DFT results

HSEsol+SOC predicts that a (010)-oriented ordered LaGa0.5Al2.5 surface (Amm2, no. 38) (9.9-Å-thick slab) (remark: doubtful: it includes the strain energy of another functional's geometry) has a surface energy of 1.29 J/m^2.
HSE gives Sb substituting for S (site 1 of 3) in Li3PS4 (Pmn21) (1 in 16) an a-axis length of 7.616 angstrom, a lattice parameter b of 6.764 angstrom, a c of 6.273 angstrom, a mean dopant–nearest-neighbour distance of 2.468 angstrom and an atomic volume change ΔΩ/Ω_0 of 2.697 %.